At the r2SCAN on HSE06 geometries level, silver at an interstitial site in β-silicon nitride (charge -2, spin 1/2, about Cs symmetry, nucleus: Si with 4 N at 1.69 to 1.75 Å, 3.2 Å from the atom with the most spin, mean of 2 alike) (remark: this charge is never the stable one) shows a spin density integrated over the atom's Voronoi cell of 0.010 electrons. At the HSE06 hybrid DFT level, Mg on B's site next to Mg on B's site in BN [F-43m] (charge -1, spin 1/2, about C2v symmetry, nucleus: B with 4 N at 1.46 to 1.60 Å, 1.46 Å from the atom with the most spin, mean of 2 alike) shows a spin density integrated over the atom's Voronoi cell of -0.008 electrons, a site-projected net spin of s character (PAW sphere) of -0.004 electrons and a p contribution to the site's PAW-sphere spin magnetisation of -0.014 electrons. At the HSE06 hybrid DFT level, Sc on Hf's site next to a vacancy of O in HfO2 [Pca21] (charge +2, spin 1/2, on the O site with 3 Hf at a mean 2.10 Å, about C1 symmetry, nucleus: Hf with 7 O at 2.03 to 2.24 Å, 2.24 Å from the atom with the most spin) (remark: the electron may be partly the host's own) shows a spin density integrated over the atom's Voronoi cell of -0.013 electrons, a p contribution to the site's PAW-sphere spin magnetisation of -0.001 electrons and a d-orbital spin population in the atom's PAW sphere of -0.012 electrons. According to r2SCAN on HSE06 geometries, the complex formed by sodium at an interstitial site and oxygen-site carbon in alpha-quartz silica (charge 0, spin 1/2, about C1 symmetry, nucleus: Si with 3 O at 1.61 to 1.64 Å and 1 C at 1.82 Å, 1.82 Å from the atom with the most spin) has a spin density integrated over the atom's Voronoi cell of 0.013 electrons. According to r2SCAN on HSE06 geometries, Sn on Hf's site in HfSiO4 [I41/amd] (charge -1, spin 1/2, about D2d symmetry, nucleus: Si with 4 O at 1.61 to 1.63 Å, 3.02 Å from the atom with the most spin, mean of 2 alike) (remark: this charge is never the stable one) has a spin density integrated over the atom's Voronoi cell of 0.003 electrons. At the HSE06 hybrid DFT level, zirconium-site niobium in baddeleyite (zirconia) (charge -1, spin 1, about C1 symmetry, nucleus: Zr with 7 O at 2.05 to 2.29 Å, 3.43 Å from the atom with the most spin) shows a spin density integrated over the atom's Voronoi cell of 0.012 electrons, a site-projected net spin of s character (PAW sphere) of 0.002 electrons and a d-orbital spin population in the atom's PAW sphere of 0.009 electrons. According to r2SCAN on HSE06 geometries, yttrium-site nickel in cubic yttrium oxide (charge -2, spin 1/2, on the Y site with 6 O at a mean 2.28 Å, about C1 symmetry, nucleus: Ni with 3 O at 2.01 to 2.06 Å, part of the defect and with the most spin) has a spin density integrated over the atom's Voronoi cell of 1.010 electrons. According to HSE06 hybrid DFT, the complex formed by magnesium-site titanium and magnesium-site boron in periclase (magnesium oxide) (charge 0, spin 3/2, about C1 symmetry, nucleus: Ti with 6 O at 2.08 to 2.26 Å, part of the defect and with the most spin) (remark: a state with opposed spins is lower; the ground state is unsure) has a spin density integrated over the atom's Voronoi cell of 1.675 electrons, a site-projected net spin of s character (PAW sphere) of 0.009 electrons, a p contribution to the site's PAW-sphere spin magnetisation of 0.011 electrons and a d-orbital spin population in the atom's PAW sphere of 1.575 electrons.